Computed values

Al3Sc (space group Pm-3m), In on Al's site
functional: r2SCAN + defect scattering theory
remark: not checked against measurements
residual resistivity in the dilute limit: 0.685 μΩ cm per at.%